DFT results

HSE06-D3(BJ)//r2SCAN+rVV10 predicts that the reaction O-H* + AlMeCl2 → O-AlCl2* + CH4 (first ligand exchange) on α-Al2O3(0001) bearing 15.3 bridging OH per nm² (hydroxylated) (1.37 nm² cell) has a calculated gap of the thin slab with its surface states (before the step) of 5.65 eV, a highest occupied level of the slab (before the step, relative to vacuum) of -6.33 eV, a lowest unoccupied level of the slab (before the step, relative to vacuum) of -0.68 eV, a calculated gap of the thin slab with its surface states (at the transition state) of 5.69 eV, a calculated gap of the thin slab with its surface states (after the step, with any gaseous product gone) of 5.91 eV and a highest occupied level of the slab (after the step, with any gaseous product gone, relative to vacuum) of -7.53 eV.
HSE06-D3(BJ)//r2SCAN+rVV10 predicts that the reaction Zr-O-H* + TiCl4 → Zr-O-TiCl3* + HCl (next cycle's ligand exchange; following O-H* + ZrCl4 → O-ZrCl3* + HCl and then O-ZrCl3* + H2O → O-ZrCl2(OH)* + HCl and then O-ZrCl2(OH)* + H2O → O-ZrCl(OH)2* + HCl and then O-ZrCl(OH)2* + H2O → O-Zr(OH)3* + HCl; the grafted Zr is bonded to one O and one OH of the surface) on low-cristobalite SiO2(101) carrying 4.9 single (Q³) SiOH groups per 100 Å² (1.63 nm² cell) (remark: other bonds change too) has a calculated gap of the thin slab with its surface states (at the transition state) of 4.34 eV, a calculated gap of the thin slab with its surface states (after the step, with any gaseous product gone) of 4.63 eV, a highest occupied level of the slab (after the step, with any gaseous product gone, relative to vacuum) of -8.31 eV and a lowest unoccupied level of the slab (after the step, with any gaseous product gone, relative to vacuum) of -3.68 eV.
HSE06-D3(BJ)//r2SCAN+rVV10 predicts that a neutral N atom on Si's site in Si(001)-(2×1):H at −3.0% in-plane strain (2.22 nm² cell) (remark: includes a rearrangement of the surface; its k-points omit Γ, so the gap may be too wide) has a calculated gap of the thin slab with its surface states (with N in the third atomic layer (between the dimer rows)) of 1.26 eV, a highest occupied level of the slab (with N in the third atomic layer (between the dimer rows), relative to vacuum) of -5.12 eV, a lowest unoccupied level of the slab (with N in the third atomic layer (between the dimer rows), relative to vacuum) of -3.86 eV, a calculated gap of the thin slab with its surface states (with N in the third atomic layer (under a dimer row)) of 1.43 eV, a highest occupied level of the slab (with N in the third atomic layer (under a dimer row), relative to vacuum) of -5.04 eV and a lowest unoccupied level of the slab (with N in the third atomic layer (under a dimer row), relative to vacuum) of -3.61 eV.
r2SCAN+rVV10 predicts that the etch step (*N)3SiF + HF(g) + HF(g) → (*N)2SiF2 + *NH + HF(g) (HF breaking the Si-N back bond, with a second HF as the proton's relay) on β-Si3N4(10-10) (NH2: 4.5 nm⁻², NH: 4.5 nm⁻²) (1.32 nm² cell) has a calculated gap of the thin slab with its surface states (before the step) of 4.27 eV and a calculated gap of the thin slab with its surface states (after the step, with any gaseous product gone) of 4.18 eV.
HSE06-D3(BJ)//r2SCAN+rVV10 gives the reaction O-H* + TaCl5 → O-TaCl4* + HCl (first ligand exchange) on monoclinic ZrO2(001) bearing 7.5 bridging OH per nm² (hydroxylated) (1.07 nm² cell) a calculated gap of the thin slab with its surface states (before the step) of 5.52 eV, a highest occupied level of the slab (before the step, relative to vacuum) of -7.86 eV, a lowest unoccupied level of the slab (before the step, relative to vacuum) of -2.35 eV, a calculated gap of the thin slab with its surface states (after the step, with any gaseous product gone) of 4.58 eV, a highest occupied level of the slab (after the step, with any gaseous product gone, relative to vacuum) of -8.38 eV and a lowest unoccupied level of the slab (after the step, with any gaseous product gone, relative to vacuum) of -3.80 eV.
HSE06-D3(BJ)//r2SCAN+rVV10 predicts that the reaction AlCl3 → AlCl2* + Cl* (dissociative adsorption) on bare m-HfO2(-111) (1.31 nm² cell) has a calculated gap of the thin slab with its surface states (before the step) of 5.62 eV, a highest occupied level of the slab (before the step, relative to vacuum) of -7.55 eV, a lowest unoccupied level of the slab (before the step, relative to vacuum) of -1.94 eV and a calculated gap of the thin slab with its surface states (with the products adsorbed) of 5.59 eV.
HSE06-D3(BJ)//r2SCAN+rVV10 predicts that the etch step SOCl2(g) → Cl (on 2 Zn) + SOCl (on 1 O and 1 Zn), with the surface's Zn-O formed, and Zn-O parted (SOCl2 breaking its S-Cl bond) on bare wurtzite ZnO(10-10) (1.34 nm² cell) (remark: a lower product lies off this path) has a calculated gap of the thin slab with its surface states (with the products adsorbed) of 2.57 eV.
HSE06-D3(BJ)//r2SCAN+rVV10 gives the etch step (*Si)(*SiH)2SiBr + HBr(g) → (*Si)(*SiH)SiBr2 + *SiH2 (HBr breaking the Si-Si chain bond) on (110)-oriented silicon in which every top surface atom carries one H atom (1.25 nm² cell) (remark: its k-points omit Γ, so the gap may be too wide) a calculated gap of the thin slab with its surface states (before the step) of 2.51 eV, a highest occupied level of the slab (before the step, relative to vacuum) of -5.71 eV, a lowest unoccupied level of the slab (before the step, relative to vacuum) of -3.20 eV, a calculated gap of the thin slab with its surface states (after the step, with any gaseous product gone) of 2.43 eV, a highest occupied level of the slab (after the step, with any gaseous product gone, relative to vacuum) of -5.82 eV and a lowest unoccupied level of the slab (after the step, with any gaseous product gone, relative to vacuum) of -3.39 eV.
HSE06-D3(BJ)//r2SCAN+rVV10 predicts that the etch step H(g) → H (on the site's neighbour Ge), with the surface's Si-Ge parted (the first reaction of H• near the Si-Ge back bond of (*Ge)2SiCl2; once the site has reacted with 1 Cl2) on (100) surface of Si0.5Ge0.5 in the 2×1 reconstruction with one Cl at each end of every dimer (near the site: one Ge that starts bonded to Si at 2.37, Si at 2.39, Si at 2.42 and Ge at 2.47 Å, 1.22 nm² cell) (remark: includes the strain of a crowded layer; its k-points omit Γ, so the gap may be too wide; one random arrangement of the alloy) has a calculated gap of the thin slab with its surface states (before the step) of 1.89 eV, a highest occupied level of the slab (before the step, relative to vacuum) of -6.58 eV, a lowest unoccupied level of the slab (before the step, relative to vacuum) of -4.69 eV and a calculated gap of the thin slab with its surface states (with the products adsorbed) of 1.18 eV.
r2SCAN+rVV10 gives the etch step H(g) → H (on the site's own C), with the surface's Si-C (the named bond) parted, which frees CH4 (the first reaction of H• near the C-Si back bond of (*Si)CH3; once the site has reacted with 2 H2) on H/4H-SiC(000-1) at a coverage of one H on every surface C site (0.98 nm² cell) (remark: on the hexagonally stacked one of this polytype's two terraces) a calculated gap of the thin slab with its surface states (before the step) of 2.88 eV, a calculated gap of the thin slab with its surface states (at the transition state) of 1.69 eV and a calculated gap of the thin slab with its surface states (with the products adsorbed) of 0.96 eV.
HSE06-D3(BJ)//r2SCAN+rVV10 gives the etch step (*Ge)2(*GeH)GeH + Br(g) → (*Ge)2(*GeH)Ge• + HBr(g) (Br• taking H) on (2×1)-reconstructed Ge(100) surface with each dimer atom capped by a single H (1.28 nm² cell) (remark: its k-points omit Γ, so the gap may be too wide) a calculated gap of the thin slab with its surface states (before the step) of 1.74 eV, a highest occupied level of the slab (before the step, relative to vacuum) of -5.11 eV and a lowest unoccupied level of the slab (before the step, relative to vacuum) of -3.36 eV.
HSE06-D3(BJ)//r2SCAN+rVV10 predicts that the etch step *AlCl + HCl(g) → *AlCl-Cl + H (on 1 N), where Cl is shared with Al (HCl splitting its H-Cl bond; once the site has reacted with 1 HCl) on bare AlN(10-10) (0.93 nm² cell) has a calculated gap of the thin slab with its surface states (before the step) of 3.78 eV, a highest occupied level of the slab (before the step, relative to vacuum) of -6.76 eV and a lowest unoccupied level of the slab (before the step, relative to vacuum) of -2.98 eV.